Calculated properties

At the rev-vdW-DF2 level, Si substituting for Sb in Zr5RuSb3 (space group P63/mcm) (1 in 12) shows a D(E) averaged from about 0.4 eV below to about 0.4 eV above EF of 0.694 states/eV per atom.

According to DFT-HSE06, CoNi3Cu2Al6 (space group Amm2) has a D(E) averaged from about 0.4 eV below to about 0.4 eV above EF of 0.275 states/eV per atom.